Computed values

N-adsorbed Cu(100) (θ = 15.8 N/nm², initially adsorbate-free surface), 1.01 nm^2 surface supercell by r²SCAN+rVV10 (remark: a rebuilt layer, which a real surface needn't reach; from a provisional projection) => mean ICOHP of the intact Cu–Cu back bonds before modification, for surface Cu bonded to 2 N of the added atoms -0.91 eV, mean ICOHP of the intact Cu–Cu back bonds after modification, for surface Cu bonded to 2 added N -0.50 eV